Computed values

We ran r2SCAN+SOC on a (010)-oriented surface of Ta3Mo2Rh (Cmmm) (film thickness 13.4 Å) and found that its work function is 4.81 eV.
We ran DFT-PBEsol on the (001) surface of TaW3Mo8 (Immm) (14.2 Å film) and found that its work function is 4.00 eV.